[r2SCAN] cubic V3W5 [Im-3m, #229]: resistivity ρ at 300 K = 5 μΩ-cm
[r2SCAN] rhombohedral Ni3Zn3Ga [R-3m, #166]: resistivity ρ at 300 K = 15 μΩ-cm
[PBEsol] CuS2 [Pnnm]: resistivity ρ at 300 K = 19 μΩ-cm
[PBEsol] trigonal TiNbSnC [P-3m1, #164], on the lattice of TiNbGaC: resistivity ρ at 300 K = 14 μΩ-cm
[PBEsol] rhombohedral Ca2Pt3Zn [R-3m, #166]: resistivity ρ at 300 K = 14 μΩ-cm
[r2SCAN] tetragonal Al2ScSn [P4/mmm, #123], on the lattice of Mg2ScSn: resistivity ρ at 300 K = 24 μΩ-cm
[r2SCAN] tetragonal Ti3TaIn2 [P4/mmm, #123]: resistivity ρ at 300 K = 37 μΩ-cm
[r2SCAN] rhombohedral ZnLaPtAu [R3m, #160], on the lattice of MgLaPtAu: resistivity ρ at 300 K = 23 μΩ-cm